Calculated properties

Formula, Symmetry, Theory, Result
tantalum diantimonide, I4/mcm, r²SCAN, "n(Ta 5d) per atom summed over filled states 4.2; tantalum 5d band centre (filled states only, Fermi level at zero) -2.83 eV; n(Sb 5s) per atom summed over filled states 1.6; antimony 5s band centre (filled states only, Fermi level at zero) -10.02 eV; n(Sb 5p) per atom summed over filled states 3.3; antimony 5p band centre (filled states only, Fermi level at zero) -3.84 eV"
C₃H₁₅Mo₃N₃S₄, P1̄, r2SCAN+rVV10, n(N 2p) per atom summed over filled states 3.8; centre of gravity of the occupied N 2p states with respect to the top of the valence band -6.16 eV; n(H 1s) per atom summed over filled states 0.5; centre of gravity of the occupied H 1s states with respect to the top of the valence band -5.95 eV; n(Mo 4d) per atom summed over filled states 4.7; centre of gravity of the occupied Mo 4d states with respect to the top of the valence band -1.79 eV
C₃₂H₃₆Cl₂N₄O₄Ru, P1̄, r2SCAN+rVV10, n(N 2p) per atom summed over filled states 3.3; centre of gravity of the occupied N 2p states with respect to the top of the valence band -6.00 eV; n(H 1s) per atom summed over filled states 0.6; centre of gravity of the occupied H 1s states with respect to the top of the valence band -6.36 eV; n(Ru 4d) per atom summed over filled states 6.7; centre of gravity of the occupied Ru 4d states with respect to the top of the valence band -1.52 eV
Sc₆MgHf, P4/mmm, r²SCAN, "n(Sc 3d) per atom summed over filled states 1.9; scandium 3d band centre (filled states only, Fermi level at zero) -0.90 eV; n(Hf 5d) per atom summed over filled states 3.3; hafnium 5d band centre (filled states only, Fermi level at zero) -0.94 eV"
BaMgCr₂O₈, P3̄m1, r²SCAN, n(Ba 5p) per atom summed over filled states 5.9; centre of gravity of the occupied Ba 5p states with respect to the top of the valence band -10.32 eV; n(Cr 3d) per atom summed over filled states 3.9; centre of gravity of the occupied Cr 3d states with respect to the top of the valence band -3.79 eV; n(O 2p) per atom summed over filled states 4.8; centre of gravity of the occupied O 2p states with respect to the top of the valence band -2.23 eV
CaY₃Ru, C2/m, r²SCAN, "n(Y 4d) per atom summed over filled states 2.0; yttrium 4d band centre (filled states only, Fermi level at zero) -1.53 eV; n(Ru 4d) per atom summed over filled states 7.6; ruthenium 4d band centre (filled states only, Fermi level at zero) -2.05 eV"
ErNiB₄, Pbam, r²SCAN, "n(Er 5d) per atom summed over filled states 2.1; erbium 5d band centre (filled states only, Fermi level at zero) -4.52 eV; n(Ni 3d) per atom summed over filled states 8.6; nickel 3d band centre (filled states only, Fermi level at zero) -2.87 eV; n(B 2p) per atom summed over filled states 2.5; boron 2p band centre (filled states only, Fermi level at zero) -4.74 eV"
BiIn₂CrO₆, R3, r2SCAN+U, n(In 5p) per atom summed over filled states 0.7; centre of gravity of the occupied In 5p states with respect to the top of the valence band -4.07 eV; n(Cr 3d) per atom summed over filled states 4.1; centre of gravity of the occupied Cr 3d states with respect to the top of the valence band -2.12 eV; n(O 2p) per atom summed over filled states 5.0; centre of gravity of the occupied O 2p states with respect to the top of the valence band -3.12 eV
Mg3Ru2RhSn3, P-62m, r²SCAN, "n(Ru 4d) per atom summed over filled states 7.8; ruthenium 4d band centre (filled states only, Fermi level at zero) -1.84 eV; n(Rh 4d) per atom summed over filled states 8.8; rhodium 4d band centre (filled states only, Fermi level at zero) -2.31 eV; n(Sn 5s) per atom summed over filled states 1.5; tin 5s band centre (filled states only, Fermi level at zero) -7.88 eV"
Mg₄PdBi, C2/c, r²SCAN, "n(Pd 4d) per atom summed over filled states 9.7; palladium 4d band centre (filled states only, Fermi level at zero) -3.52 eV; n(Bi 6s) per atom summed over filled states 1.9; bismuth 6s band centre (filled states only, Fermi level at zero) -11.45 eV; n(Bi 6p) per atom summed over filled states 4.7; bismuth 6p band centre (filled states only, Fermi level at zero) -3.04 eV"
L12 ytterbium trialuminide, -, r²SCAN, "n(Yb 5d) per atom summed over filled states 2.7; ytterbium 5d band centre (filled states only, Fermi level at zero) -2.82 eV; n(Yb 4f) per atom summed over filled states 13.6; ytterbium 4f band centre (filled states only, Fermi level at zero) -0.44 eV; n(Al 3p) per atom summed over filled states 1.9; aluminum 3p band centre (filled states only, Fermi level at zero) -2.99 eV"
Y₃Sc₂Al₃, Immm, r²SCAN, "n(Y 4d) per atom summed over filled states 2.2; yttrium 4d band centre (filled states only, Fermi level at zero) -1.73 eV; n(Sc 3d) per atom summed over filled states 1.8; scandium 3d band centre (filled states only, Fermi level at zero) -0.94 eV; n(Al 3p) per atom summed over filled states 2.3; aluminum 3p band centre (filled states only, Fermi level at zero) -1.97 eV"
Cs4Mo5O15(P2O7), C2221, r²SCAN, n(Cs 5p) per atom summed over filled states 6.0; centre of gravity of the occupied Cs 5p states with respect to the top of the valence band -5.53 eV; n(Mo 4d) per atom summed over filled states 3.4; centre of gravity of the occupied Mo 4d states with respect to the top of the valence band -3.56 eV; n(P 3p) per atom summed over filled states 1.1; centre of gravity of the occupied P 3p states with respect to the top of the valence band -5.12 eV
C₄H₄N₄O₂, P2₁/c, r2SCAN+rVV10, n(C 2p) per atom summed over filled states 2.5; centre of gravity of the occupied C 2p states with respect to the top of the valence band -5.71 eV; n(H 1s) per atom summed over filled states 0.6; centre of gravity of the occupied H 1s states with respect to the top of the valence band -6.61 eV; n(O 2p) per atom summed over filled states 4.4; centre of gravity of the occupied O 2p states with respect to the top of the valence band -3.28 eV
BaFe₂I₈, C2/m, r2SCAN+U+rVV10, n(Ba 5p) per atom summed over filled states 6.0; centre of gravity of the occupied Ba 5p states with respect to the top of the valence band -12.75 eV; n(Fe 3d) per atom summed over filled states 6.1; centre of gravity of the occupied Fe 3d states with respect to the top of the valence band -5.45 eV; n(I 5p) per atom summed over filled states 5.5; centre of gravity of the occupied I 5p states with respect to the top of the valence band -1.40 eV
CmH2Cl, P-3m1, r2SCAN+rVV10, Cm 6d electron count per atom (filled states) 1.9; Cm 5f electron count per atom (filled states) 7.1; mean energy of filled Cm 5f states referenced to the top of the valence band -2.74 eV; n(H 1s) per atom summed over filled states 1.1; centre of gravity of the occupied H 1s states with respect to the top of the valence band -3.52 eV; n(Cl 3p) per atom summed over filled states 5.3
Rb₃Sc₂US₆, C2/m, r2SCAN+rVV10, n(S 3p) per atom summed over filled states 4.9; centre of gravity of the occupied S 3p states with respect to the top of the valence band -3.73 eV
Ta₃Zn, P4/mmm, r²SCAN, "n(Ta 5d) per atom summed over filled states 4.2; tantalum 5d band centre (filled states only, Fermi level at zero) -1.93 eV; n(Zn 3d) per atom summed over filled states 9.9; zinc 3d band centre (filled states only, Fermi level at zero) -7.23 eV"
C₁₀H₅Cl₄NS₂, P2₁, r2SCAN+rVV10, n(C 2p) per atom summed over filled states 2.7; centre of gravity of the occupied C 2p states with respect to the top of the valence band -5.09 eV; n(H 1s) per atom summed over filled states 0.7; centre of gravity of the occupied H 1s states with respect to the top of the valence band -6.17 eV; n(N 2p) per atom summed over filled states 3.5; centre of gravity of the occupied N 2p states with respect to the top of the valence band -3.82 eV
Ni4PdPt, Pmmm, r²SCAN, "n(Ni 3d) per atom summed over filled states 8.8; nickel 3d band centre (filled states only, Fermi level at zero) -2.13 eV; n(Pd 4d) per atom summed over filled states 9.3; palladium 4d band centre (filled states only, Fermi level at zero) -3.48 eV; n(Pt 5d) per atom summed over filled states 9.0; platinum 5d band centre (filled states only, Fermi level at zero) -3.97 eV"
Sc₄AuAsSe₂, P2/m, r²SCAN, "n(Sc 3d) per atom summed over filled states 1.9; scandium 3d band centre (filled states only, Fermi level at zero) -2.70 eV; n(Au 5d) per atom summed over filled states 9.6; gold 5d band centre (filled states only, Fermi level at zero) -5.38 eV; n(As 4s) per atom summed over filled states 1.6; arsenic 4s band centre (filled states only, Fermi level at zero) -11.39 eV"
CaY₅Al₄, P4/mmm, r²SCAN, "n(Y 4d) per atom summed over filled states 2.2; yttrium 4d band centre (filled states only, Fermi level at zero) -1.82 eV; n(Al 3p) per atom summed over filled states 2.2; aluminum 3p band centre (filled states only, Fermi level at zero) -2.19 eV"
RbLaHgS₃, Cmcm, r2SCAN+rVV10, n(Rb 4p) per atom summed over filled states 6.0; centre of gravity of the occupied Rb 4p states with respect to the top of the valence band -10.01 eV; n(La 5d) per atom summed over filled states 1.8; n(La 4f) per atom summed over filled states 0.2; centre of gravity of the occupied La 4f states with respect to the top of the valence band -0.78 eV; n(Hg 5d) per atom summed over filled states 9.9
K₃Cu₈Te₂S₄, C2/m, r²SCAN, "n(K 3p) per atom summed over filled states 6.0; potassium 3p band centre (filled states only, Fermi level at zero) -14.67 eV; n(Cu 3d) per atom summed over filled states 9.8; copper 3d band centre (filled states only, Fermi level at zero) -2.59 eV; n(Te 5s) per atom summed over filled states 1.8; tellurium 5s band centre (filled states only, Fermi level at zero) -11.91 eV"